Calculated properties

TiNi2Si2 in I4/mmm, no. 139; r²SCAN; ρ 5.776 g cm⁻³; average nearest-neighbor distance 2.347 Å; lattice constant a 3.591 Å; c lattice constant 9.871 Å; average Ti-site bond length (16 nearest neighbors) 2.916 Å
Ti2Pd2GeSi in R3m, no. 160; r²SCAN; ρ 6.687 g cm⁻³; average nearest-neighbor distance 2.526 Å; lattice constant a 4.156 Å; c lattice constant 20.38 Å; average Pd-site bond length (8 nearest neighbors) 2.546 Å
InBAl3Sb5 in Imm2, no. 44; r²SCAN; ρ 4.812 g cm⁻³; average nearest-neighbor distance 2.602 Å; lattice constant a 4.269 Å; length of lattice vector b 4.270 Å; c lattice constant 30.87 Å; average B-site bond length (4 nearest neighbors) 2.460 Å
Cs2SiCl6 in Fm-3m, no. 225; HSE06; ρ 2.978 g cm⁻³; average nearest-neighbor distance 2.549 Å; lattice constant a 10.42 Å; average Si-site bond length (6 nearest neighbors) 2.219 Å
YSnAs2 in P4/mmm; r²SCAN; ρ 6.012 g cm⁻³; average nearest-neighbor distance 2.889 Å; Sn–neighbour distance averaged over the 6 closest atoms 2.912 Å; Y–neighbour distance averaged over the 6 closest atoms 2.912 Å
Ta4CO3 in Pm-3m, no. 221; r²SCAN; ρ 14.64 g cm⁻³; average nearest-neighbor distance 2.232 Å; lattice constant a 4.463 Å; C–neighbour distance averaged over the 6 closest atoms 2.232 Å; O–neighbour distance averaged over the 6 closest atoms 2.232 Å
Zr6Si2P in P-62m, no. 189; r²SCAN; ρ 6.039 g cm⁻³; average nearest-neighbor distance 2.764 Å; lattice constant a 7.311 Å; c lattice constant 3.769 Å; average Si-site bond length (9 nearest neighbors) 2.868 Å
Ba2SrCaSe4 in Cmmm, no. 65; HSE06; ρ 4.539 g cm⁻³; average nearest-neighbor distance 3.174 Å; lattice constant a 9.060 Å; length of lattice vector b 12.80 Å; c lattice constant 4.531 Å; Ba–neighbour distance averaged over the 6 closest atoms 3.203 Å
ordered In0.4Al0.6As in I-4m2, no. 119; r²SCAN; ρ 4.554 g cm⁻³; average nearest-neighbor distance 2.516 Å; lattice constant a 4.130 Å; c lattice constant 29.30 Å; average In-site bond length (4 nearest neighbors) 2.614 Å
SrSiN2 in Cmce, no. 64; HSE06; ρ 4.360 g cm⁻³; average nearest-neighbor distance 1.934 Å; lattice constant a 5.488 Å; length of lattice vector b 11.07 Å; c lattice constant 7.209 Å; average Sr-site bond length (6 nearest neighbors) 2.755 Å
Nb3VMo4 in P4/mmm, no. 123; r²SCAN; ρ 9.201 g cm⁻³; average nearest-neighbor distance 2.744 Å; lattice constant a 3.182 Å; c lattice constant 12.72 Å; average V-site bond length (8 nearest neighbors) 2.702 Å
ZnO (zinc oxide) in F-43m, no. 216; r²SCAN; ρ 5.728 g cm⁻³; average nearest-neighbor distance 1.971 Å; lattice constant a 4.553 Å; average Zn-site bond length (4 nearest neighbors) 1.971 Å [experiment: a = 4.47 Å (zinc-blende); ZnO (hexagonal (6mm), P63mc): density 5.68 g/cm³ (single crystal)]
ZrAl2Ge in I4/mmm, no. 139; r²SCAN; ρ 5.237 g cm⁻³; average nearest-neighbor distance 2.747 Å; lattice constant a 3.885 Å; c lattice constant 9.152 Å; average Ge-site bond length (12 nearest neighbors) 2.917 Å
Sc3GaAl3Ge2 in P-62m, no. 189; r²SCAN; ρ 4.477 g cm⁻³; average nearest-neighbor distance 2.633 Å; lattice constant a 6.860 Å; c lattice constant 3.920 Å; average Ga-site bond length (9 nearest neighbors) 2.650 Å
NbNiCo4 in F-43m, no. 216; PBEsol; ρ 9.355 g cm⁻³; average nearest-neighbor distance 2.421 Å; lattice constant a 6.503 Å; average Ni-site bond length (16 nearest neighbors) 2.725 Å
Ta3Cr2 in I4/mmm, no. 139; r²SCAN; ρ 14.01 g cm⁻³; average nearest-neighbor distance 2.656 Å; lattice constant a 3.114 Å; c lattice constant 15.82 Å; average Cr-site bond length (8 nearest neighbors) 2.671 Å
Ba2Sb in Fm-3m, no. 225; r²SCAN; ρ 4.687 g cm⁻³; average nearest-neighbor distance 3.573 Å; lattice constant a 8.251 Å; average Sb-site bond length (8 nearest neighbors) 3.573 Å [experiment: Ba2Sb (La2Sb type, I4/mmm): density 5.23 g/cm³ (X-ray diffraction)]
Zr4TiIn in P4/mmm, no. 123; r²SCAN; ρ 6.633 g cm⁻³; average nearest-neighbor distance 3.086 Å; lattice constant a 3.138 Å; c lattice constant 13.41 Å; average In-site bond length (12 nearest neighbors) 3.172 Å
RbICl in Cm, no. 8; PBEsol; ρ 3.180 g cm⁻³; average nearest-neighbor distance 2.965 Å; lattice constant a 23.50 Å; length of lattice vector b 4.692 Å; c lattice constant 4.699 Å; β angle of the conventional unit cell 92.36 deg
ordered Mg0.4Cd0.6S in Cm, no. 8; PBEsol; ρ 3.810 g cm⁻³; average nearest-neighbor distance 2.475 Å; lattice constant a 13.50 Å; length of lattice vector b 4.079 Å; c lattice constant 9.950 Å; β angle of the conventional unit cell 119.7 deg
HfZrZnGa in I-4m2; r²SCAN; ρ 9.264 g cm⁻³; average nearest-neighbor distance 2.908 Å; lattice constant a 4.310 Å; c lattice constant 7.812 Å; average Zr-site bond length (12 nearest neighbors) 2.955 Å
Hf2Nb5VS12 in P1; HSE06; ρ 4.997 g cm⁻³; average nearest-neighbor distance 2.414 Å; lattice constant a 7.743 Å; length of lattice vector b 7.775 Å; c lattice constant 7.797 Å; Nb–neighbour distance averaged over the 9 closest atoms 2.722 Å
Al7P4Sb3 in R3m; r²SCAN; ρ 3.335 g cm⁻³; average nearest-neighbor distance 2.445 Å; lattice constant a 4.079 Å; c lattice constant 70.31 Å; average Al-site bond length (4 nearest neighbors) 2.506 Å
CdZn3SSe3 in Cm; HSE06; ρ 5.069 g cm⁻³; average nearest-neighbor distance 2.437 Å; lattice constant a 13.47 Å; length of lattice vector b 4.044 Å; c lattice constant 7.055 Å; β angle of the conventional unit cell 100.1 deg
Mg2Zn2SSe3 in P3m1; HSE06; ρ 3.899 g cm⁻³; average nearest-neighbor distance 2.476 Å; lattice constant a 4.064 Å; c lattice constant 13.35 Å; average Zn-site bond length (4 nearest neighbors) 2.465 Å
SrMg2AsP in P-3m1, no. 164, 2 + 2 superlattice; r²SCAN; ρ 3.340 g cm⁻³; average nearest-neighbor distance 2.739 Å; lattice constant a 4.353 Å; c lattice constant 14.67 Å; As–neighbour distance averaged over the 4 closest atoms 2.660 Å; P–neighbour distance averaged over the 4 closest atoms 2.624 Å
Mo2IrNi in Cmmm, no. 65; r²SCAN; ρ 13.17 g cm⁻³; average nearest-neighbor distance 2.654 Å; lattice constant a 5.309 Å; length of lattice vector b 7.781 Å; c lattice constant 2.703 Å; average Ir-site bond length (12 nearest neighbors) 2.703 Å
ZnTlAsSe in R3m, no. 160; r²SCAN; ρ 6.539 g cm⁻³; average nearest-neighbor distance 2.519 Å; lattice constant a 4.251 Å; c lattice constant 20.63 Å; average Tl-site bond length (4 nearest neighbors) 2.659 Å
AuAlSe2 in I-42d, no. 122; r²SCAN; ρ 6.547 g cm⁻³; average nearest-neighbor distance 2.458 Å; lattice constant a 5.897 Å; c lattice constant 11.14 Å; average Au-site bond length (4 nearest neighbors) 2.618 Å
Pt3Al in Pm-3m, -1.2% biaxial strain in the (001) plane; r²SCAN; ρ 17.48 g cm⁻³; average nearest-neighbor distance 2.717 Å; min. Pt–1NN distance 2.717 Å; maximum first-shell Pt–neighbour separation r_max 2.751 Å; lattice strain Δd/d_0 of the (001) planes 1.256 % [experiment: unstrained Pt3Al (phase not stated): density 17.453 g/cm³ (X-ray)]
AlGe3C3N in Pm, no. 6; HSE06; ρ 5.279 g cm⁻³; average nearest-neighbor distance 1.946 Å; lattice constant a 5.235 Å; length of lattice vector b 3.198 Å; c lattice constant 5.541 Å; β angle of the conventional unit cell 90.06 deg
In5AsSb4 in Imm2; r²SCAN; ρ 5.581 g cm⁻³; average nearest-neighbor distance 2.764 Å; lattice constant a 4.578 Å; length of lattice vector b 22.88 Å; c lattice constant 6.455 Å; average In-site bond length (4 nearest neighbors) 2.802 Å